Simulation summary

SrSc2Te4 (P2/m) was studied in DFT-HSE06, where its average volume per atom equals 33.7 Å^3/atom. BaSrIrNiO6 (F-43m) was studied in DFT-HSE06, where its average volume per atom equals 12.6 Å^3/atom. Within PET-OMAD-S+D3(BJ) (machine-learned potential), Zn₂SrCs₂S₄ (C2/m, no. 12) is found to have an average volume per atom of 25.4 Å^3/atom. Within N12, Ga₂In₃P₄Sb (R3m, no. 160) (-0.8% (0001) biaxial strain) is found to have an average volume per atom of 24.3 Å^3/atom.